{"formula": "reaction Cu(hfac)2* → Cu(hfac)* + hfac* on Al/Cu-terminated η2-CuAl(001) (axes b < c < a)", "case": "hfac: hexafluoroacetylacetonate", "xc": "rev-vdW-DF2", "remark": "it probably has a faster way to split; an earlier saddle may be higher", "Cu–O distance in the transition state, breaking bond [Å]": 3.65, "ν‡ (magnitude of the imaginary frequency, fixed slab) [cm-1]": 21, "net atomic Bader charges summed over the adsorbate in the transition state [e]": -3.41, "zero-point energy correction to the forward activation energy [eV]": -0.02}